[transition-state theory on r2SCAN+rVV10] bare Ru(0001) surface, reaction [C4H9S]* + Ru(chd)(CO)3 → [C4H9S]Ru(chd)(CO)2* + CO (Ru(chd)(CO)3 = tricarbonyl(1,3-cyclohexadiene)ruthenium) at a full inhibitor layer of butanethiol (bound by BuSH → C4H9S* + ½ H2; 5.7 per nm²), less one molecule per cell,, supercell area 1.57 nm², p_gas = 10 Pa (remark: not checked against measurements; from a constrained structure, not a true saddle; the top may be a constrained point on the way into the layer; with estimated vibrations): log10 of the attempt frequency for reaction from the adsorbed state in s⁻¹ at 250 °C = 12.1, log10(k/s⁻¹) from the adsorbed state at 250 °C = -20.5
[PBE0-D3(BJ)//ωB97X-D3(BJ)] gas-phase dissociation Ru(allyl)I(CO) → Ru(allyl)I + CO (remark: not checked against measurements): D_0 = 2.14 eV
[r2SCAN + transition-state theory with r2SCAN vibrations] LaSi2 (I4_1/amd, no. 141), La-Si divacancy (remark: this method missed its lab check on diffusion in compounds; a lower path may exist): log10 of the basal-plane defect diffusion coefficient in cm²/s at 300 °C = -18.6
[PBEsol ΔSCF on r2SCAN+rVV10 geometries] pristine CoSi2(111) terminated by a complete Si–Co–Si triple layer, surface Si atom (bonded to 2 Co and 2 Si, and to F of the adsorbate; level with the adsorbate-free surface's top heavy atom) beside reacted F2 (split into 2 × F (on Si)), surface concentration Γ = 0.91 nm⁻² (remark: its lab check passed, but had no case like this; other products may be lower): silicon 2p3/2 electron binding energy below the Fermi level after calibration against a single experimental peak = 99.94 eV, ΔBE(Si 2p3/2) vs. the substrate peak = 0.36 eV
[PBE0-D3(BJ)//ωB97X-D3(BJ)] gas-phase dissociation Al(allyl)Me2 → Al(allyl)Me + CH3 (remark: not checked against measurements): D_0 = 3.21 eV
[a mean-field microkinetic model on r2SCAN+rVV10//rev-vdW-DF2 (worse than guessing on published processes)] thermal ALD of Rh on Rh(111) using sequential pulses of Rh(hfac)(CO)2, O2 and NH3, doses: 10 Pa for 2 s then 100 Pa for 10 s then 100 Pa for 10 s, with 5 s purges, hfac: hexafluoroacetylacetonate (remark: this model missed its lab check; the model has no sink for the precursor's carbon, so any that stays limits growth; the slab's lower magnetic state isn't used; no growth of Rh, with solid C favoured; that may be false, as this functional puts deposition too far uphill): net areal density of Rh atoms added per cycle at 100 °C = 0.00 atoms/nm²
[transition-state theory on rev-vdW-DF2//r2SCAN+rVV10] beta-Si3N4 (0001) surface, 6.0 NH2/nm² + 6.0 NH/nm², reaction N-Hf(NEtMe)3* + N2H4 → N-Hf(NEtMe)2(NHNH2)* + HNEtMe (co-reactant's ligand exchange; following N-H* + Hf(NEtMe)4 → N-Hf(NEtMe)3* + HNEtMe; the grafted Hf is bonded to one NH and one NH2 of the surface), slab model with a 1.50 nm² lateral cell (remark: r2SCAN+rVV10 missed its lab check on barriers; a higher saddle may lie on the way): log10(k/s⁻¹) from the adsorbed state at 100 °C = 1.0, log10(k/s⁻¹) from the adsorbed state at 200 °C = 3.6, log10(k/s⁻¹) from the adsorbed state at 300 °C = 5.2, log10(k/s⁻¹) from the adsorbed state at 400 °C = 6.4
[r2SCAN meta-GGA] anatase TiO2 (I41/amd), Mg on Ti's site, charge 0 (remark: such values missed their lab check, which had only other elements; metastable, as the same atoms form a lower defect): initial-state Ti 2p BE shift vs. the perfect crystal (avg. of 3 atoms, 3.0 Å from defect center) = -0.20 eV, initial-state Ti 2p core-level shift ΔE_B with respect to the perfect crystal for the atom at 3.2 Å from the defect centre = -0.46 eV, titanium 2p initial-state core-level shift (CLS) in binding energy with respect to the pristine crystal, for the one atom with the lower value among 2 inequivalent types 3.7 Å from the center of the defect = -0.26 eV, initial-state Ti 2p core-level binding energy shift relative to the pristine crystal, averaged over 2 atoms at 3.7 Å from the defect center (higher value of 2 inequivalent site types at that distance) = -0.20 eV
[r2SCAN meta-GGA] indium zinc oxide (amorphous, 5 In per 1 Zn), O atom (bonded to 1 In and 2 Zn; 3.18 Å from the defect) at an O vacancy (charge 0; the missing O was bonded to 1 In and 2 Zn; nearest metals In at 1.7 Å, Zn at 1.7 Å, Zn at 2.6 Å, In at 3.5 Å and In at 3.6 Å) (remark: not checked against measurements; a learned potential made the glass; with the core hole its sign may differ): O 1s binding energy shift in the initial-state approximation, relative to the O mean in the pristine film = -0.36 eV, O 1s BE shift (initial state only, same atom, defective minus pristine) = 0.08 eV
[r2SCAN+rVV10] pristine Al(111), Hf atom (in Cl3Hf; bonded to 3 Cl, and to 3 Al of the surface) of the adsorbed product of the step HfCl4 → HfCl3* + Cl*, surface concentration Γ = 0.91 nm⁻² (remark: the product may have lower forms): Hf-Cl bond length (min) = 2.33 Å, longest Hf-Cl bond distance = 2.34 Å, length of the shortest bond from hafnium to surface aluminum = 2.97 Å, length of the longest bond from hafnium to surface aluminum = 3.02 Å, height relative to the topmost heavy atom of the surface before adsorption = 2.5 Å
[LC-ωPBE-D3(BJ)/SMD//B3LYP-D4] Si-H bond cleavage in Si(OSiH3)(SiH3)2-H (cluster model of Si native oxide) by aqueous HF2⁻, explicit solvation by 3 further H2O, 1 mol dm⁻³ etchant, by an associative mechanism (remark: this method missed its lab check; rough, as its top isn't a saddle): effective activation Gibbs energy at 25 °C (maximum rise above the lowest preceding minimum, reactants included) = 86.6 kJ/mol, base-10 logarithm of the per-bond Eyring rate in s⁻¹ at 25 °C and an etchant concentration of 1 mol L⁻¹ = -2.4
[ωB97M-V/SMD//B3LYP-D4] the second transition state in the aqueous cleavage of the Si-O bond of Si(OH)2-O in the ring Si(OH)2O(SiH2O)4 (a cluster model of SiO2) by water (helped by H3PO4), 3 further explicit waters, etchant at 1 mol/L, associative path; at this point: H transfer: bond order (Wiberg) of the Si–O linkage to the departing fragment = 0.45, partial charge on the central Si from IAO population analysis = 1.88 e, IAO partial charge of the leaving oxygen atom = -0.89 e
[HSE06 hybrid DFT] V_O near the a-Al2O3/a-InGa3Zn2O8 interface, layer: amorphous Al2O3, distance from interface 1: 3.0 Å, bonded atoms: 3 Al (remark: one site in one model; one charge is only metastable; a nearby site is lower; a lower state of another sort isn't counted; a lower structure may be missing; this method missed its lab check; includes rebonding): configuration-coordinate difference ΔQ between the +2 and 0 charge states = 9.3 amu^½ Å
[DFT (PBEsol)] superlattice of alternating (001) layers of perovskite SrTiO3 and LaAlO3, 2 and 2 cation planes in turn, stress-free, space group P4bm, pseudocubic axes a ≤ b, single domain at 0 K and fixed strain (remark: the same calculation in r2SCAN+rVV10 missed its lab check; its symmetry isn't settled; omits the quantum motion that keeps real SrTiO3 non-polar): lower bound on the mean static permittivity = 58, static dielectric constant along the stacking direction = 32.6, lower bound on the static permittivity along a = 70, lower bound on the static permittivity along b = 70, static relative permittivity along the c axis = 32.6
[LAK ΔSCF on r2SCAN geometries] amorphous oxide with a metal composition of In:Ga:Zn = 2:1:2, Zn atom (with a share of the trapped electrons; neighbours O at 1.94, 2.01 and 2.03 Å; nearest metal In at 2.53 Å; 4.33 Å from the defect) at interstitial H (charge -1; as a hydroxyl; nearest metals Zn at 2.6 Å, In at 2.7 Å, In at 2.7 Å, Zn at 2.9 Å and In at 2.9 Å) (remark: not checked against measurements; a learned potential made the glass; it may ionize in a larger cell; metals trap two of the electrons, and in HSE06 such forms are almost never as stable as charge +1; without the cell's charged background, about 0.2 eV higher per unit of positive charge): Zn 2p chemical shift in binding energy, referenced to the average of all Zn sites in the defect-free film = -0.69 eV
[r2SCAN-D4//PBE0-D3(BJ)] gas-phase reaction WO2F2 + SiH4 → WO2HF + SiH3F (remark: not checked against measurements): 298 K reaction enthalpy = 17.9 kJ/mol
[r2SCAN ΔSCF] amorphous oxide with a metal composition of In:Ga:Zn = 2:1:1, Zn atom (neighbours O at 1.91, 2.02, 2.02 and 2.08 Å; nearest metal In at 3.10 Å; 2.41 Å from the defect) at interstitial H (charge +1; as a hydroxyl; nearest metals Zn at 2.4 Å, In at 2.6 Å, Zn at 2.6 Å, Ga at 2.7 Å and In at 2.8 Å) (remark: not checked against measurements; a learned potential made the glass; includes a lasting rearrangement of the glass; without the cell's charged background, about 0.2 eV higher per unit of positive charge): Zn 2p chemical shift in binding energy, referenced to the average of all Zn sites in the defect-free film = 0.32 eV
[optB88-vdW//rev-vdW-DF2] MoN(CO)2* dissociation to Mo(CO)2* and N* on β-Mo2N(001) (Mo/N termination) (remark: this method puts whole depositions too far uphill; the surface itself rearranges): reaction energy at infinite separation of the adsorbed species = -0.43 eV
[PBEsol on r2SCAN geometries] additional scandium atom in the amorphous Si3N4 matrix, net charge +3, Fermi energy at midgap, cell average over ground-state sites (remark: not checked against measurements; a learned potential made the glass; the guest binds to a flaw of the glass in some cells; the glass settled further in some cells): dissolution energy relative to bulk Sc = -0.66 eV, dissolution energy with respect to a free Sc atom = -5.20 eV
[optB88-vdW//rev-vdW-DF2] reaction cyclo[C(CH2CH3)(Si)CHCHCHCH]* → (EtCp)* + Si* on Ni-terminated δ-Ni2Si(100) (axes b < a < c) (remark: the same calculation in rev-vdW-DF2 missed its lab check): transition-state energy relative to the adsorbed reactant = 0.69 eV
[PBE0-D3(BJ)//ωB97X-D3(BJ)] the gas-phase dissociative electron attachment e⁻ + SiF2(NH3) → SiF(NH3) + F⁻ (remark: not checked against measurements): thermochemical threshold at 0 K = 3.03 eV
[r2SCAN-D4//ωB97X-D3(BJ)] gas-phase dissociative electron attachment e⁻ + (COF)2 → FCO⁻ (much stretched) + FCO, parent molecule: oxalyl fluoride (remark: not checked against measurements): thermochemical threshold at 0 K = 1.35 eV
[optB86b-vdW] a bilayer of WSSe (S-W-Se from the bottom) on MoSSe (S-Mo-Se from the bottom) midway between AbA BcB and AbA CaC stacking, sites lettered from the bottom, anions in capitals, strained to a common lattice (remark: not checked against measurements; sensitive to the choice of valence shells): energy relative to AbA BcB stacking = 18.36 meV per unit cell, vertical distance between the nearest atomic planes of adjacent layers = 3.239 Å
[r2SCAN + harmonic transition-state theory] HfN (Fm-3m, no. 225), F(i) migration (remark: not checked against measurements; most of the impurity would be trapped at vacancies, so a measured diffusivity would be lower): base-10 logarithm of the diffusivity D (m²/s) at 100 °C = -31.3, base-10 logarithm of the diffusivity D (m²/s) at 400 °C = -20.1, base-10 logarithm of the diffusivity D (m²/s) at 800 °C = -14.9, effective activation energy of diffusivity, −k_B d(ln D)/d(1/T), at 400 °C = 1.87 eV, base-10 logarithm of the Arrhenius prefactor for diffusion in m²/s at 400 °C = -6.1